ullmannite-type IrBiS (temperature: 600, carriers: electrons, doping: 19) was studied in phonons at Γ and the response to a field (r2SCAN+rVV10), where its zero-frequency dielectric constant ε(0) given to AMSET equals 25.6 and its effective polar phonon energy equals 20 meV.

Within DFT-r2SCAN, the (01-18) ZnMgLi3 surface (R3m, No. 160) is found to have an E_surf of 0.7 J/m².